formula & method & remark & standard deviation over sites of the lowest single-hop barrier (charge +2, the vacancy moves) [eV] \\
\hline
amorphous InGaZnO$_{4}$ with an O vacancy, quenched at a rate of 3 K/ps & HSE06 (relaxed in HSE06) & a learned potential made the glass; not checked against measurements & 0.40 \\